Computed values

Q: What does PBEsol give for rutile TiO2 with 2 La for Ti and 2 Cl for O in 8 formula units (lowest arrangement found, stress-free, space group P1, the ideal rutile cell's axes a ≤ b) (remark: the same calculation in PBEsol on the r2SCAN+rVV10 structure missed its lab check; the rutile cell is probably only metastable; the rutile cell is partly reconstructed)?
A: The ε∞ along a is 5.15, the bb component of the electronic dielectric tensor is 5.14 and the high-frequency dielectric constant along c is 5.58.

Task: estimate the RPBE ΔSCF on r2SCAN+rVV10 geometries result for an O atom (bonded to C) of intact adsorbed Co(CO)3(NO) on bare RuAl(110) surface (coverage 1.00 per nm²) (remark: not checked against measurements; at best metastable, as a reacted form is lower; a charge-transfer final state, so the main line may lie higher).
Answer: BE(O 1s) + Φ(adsorbate-free surface) − BE(O 1s, O bonded to C in Co(CO)3(NO) gas) -2.87 eV

Q: What does scalar-relativistic MP2 give for a two-atom system of uncharged Ga and Ir in free space (lowest electronic state found, relative to the separate atoms) (remark: not checked against measurements)?
A: The V(r = 0.9 Å) is 287.4 eV.

Q: What does r2SCAN+rVV10 give for the coincidence interface of Ru(0001) with Al-terminated α-Al2O3(0001) (matched at 3:1 surface cells, rotated by 30°, Al2O3 strained by -1.6% and -1.6%) (remark: not checked against measurements; an idealized interface; its electronic or magnetic state is unsure)?
A: The work of cleavage in Ru, interfacial layer retained at the interface is 6.69 J/m^2.

Q: What does r2SCAN+rVV10 give for an isolated slab with 8 metal-atom layers built from bulk ferroelectric Pca21 Hf0.5Zr0.5O2 in the (101) orientation (polar axis c, Hf and Zr in alternate planes, at -3% biaxial strain, with 1 × (OH⁻ added on the positive face and H⁺ added on the negative face) per 35 Å² cell) (remark: not checked against measurements)?
A: The in-plane normal stress of the equally strained bulk along the 4.89 Å lattice vector (positive in tension) is -13.33 GPa, the in-plane stress perpendicular to the 4.89 Å cell edge in the bulk crystal at the same strain (tensile positive) is -12.98 GPa, the σ12 magnitude for bulk material strained to match the film (axis 1 along the 4.89 Å cell edge, axis 2 in-plane) is 0.07 GPa, the surface stress along the 4.89 Å cell edge (tensile positive) is 1.90 N/m, the surface stress ⊥ 4.89 Å cell edge (+ tensile, − compressive) is 5.69 N/m and the absolute shear surface stress along the 4.89 Å lattice vector is 1.40 N/m.

Task: estimate the RPBE result for normal Ga-O bond near the interface of a-Al2O3 on a-In3GaZn2O8 (0.4 Å into the amorphous Al2O3 from interface 1, total charge 0, reaction: Ga-O + H2 → Ga-H + H-O) (remark: one path at one site in one model; not checked against measurements).
Answer: forward barrier height 1.50 eV, backward barrier 0.07 eV and reaction energy ΔEr (EFS − EIS) 1.43 eV

Task: estimate the PBE0-D3(BJ)//ωB97X-D3(BJ) result for O⁻ production by DEA to gas-phase LuOF with LuF as the neutral fragment (remark: not checked against measurements).
Answer: 0 K thermochemical limit for the reaction 3.73 eV

Q: What does HSE06 give for interstitial O near the interface of amorphous HfO2 on amorphous In3GaZn2O8 (0.4 Å into the amorphous In3GaZn2O8 from interface 1, bonded to 1 Hf + 1 O + 2 Zn at charge 0, bonded to 2 In + 2 Zn at charge -2) (remark: one site in one model)?
A: The net spin moment, q = -2 is 0.00 μB, the d_min of the O atom (bond to Zn, q = -2) is 1.984 Å and the IAO atomic charge of O for the defect in charge state -2 is -1.09 e.

Task: estimate the RPBE on rescaled r2SCAN geometries result for cleavage on the (310) plane of Ir (Fm-3m) (cut between atomic planes 0.61 Å apart) (remark: not checked against measurements).
Answer: relaxed W_sep (1×1 cell, total for the two surfaces) 5.60 J/m^2, ideal work of separation W_sep to create two unrelaxed surfaces 5.97 J/m^2 and critical stress σc for rigid cleavage, estimated at the r²SCAN peak-stress opening 38.1 GPa

Task: estimate the HSE06 (relaxed in HSE06) result for a V_O filled by two H in amorphous In-Ga-Zn-O, In:Ga:Zn = 3:2:1 (remark: a learned potential made the glass; not checked against measurements; in r2SCAN it would probably ionise first at some sites).
Answer: σ(Ea,min) over sites for a single metal-to-metal H hop, q = 0 0.33 eV and s.d. among sites of the barrier for the easiest single hop taking two metal-bound hydrogen atoms to one metal-bound hydrogen atom and an OH group (defect charge 0) 0.49 eV

Task: estimate the rev-vdW-DF2 result for the reaction SiCl3I* → SiCl2I* + Cl* on Ru/Si-terminated CsCl-type RuSi(110) (remark: not checked against measurements).
Answer: reaction energy at infinite separation of the adsorbed species -1.19 eV

Q: What does HSE06 give for a Si-on-N substitution in α-GaN (charge -1)?
A: The on-site spring constant k_min of silicon in the most compliant direction is 23.1 eV/Å², the on-site force constant of Si along the intermediate principal axis is 23.1 eV/Å² and the on-site force constant of Si along the stiffest direction is 23.9 eV/Å².